Simulation summary

Task: estimate the LAK on r²SCAN geometries result for a Ga atom (bonded to 4 O; 3.55 Å from the defect) at interstitial H (charge +1; as a hydroxyl; nearest metals Zn at 2.4 Å, In at 2.6 Å, In at 2.7 Å, Zn at 2.9 Å and Zn at 3.0 Å) in amorphous InGaZnO4 (cooled at 3 K/ps) (remark: such values missed their lab check; a learned potential made the glass).
Answer: C_Q(⁷¹Ga) -17.0 MHz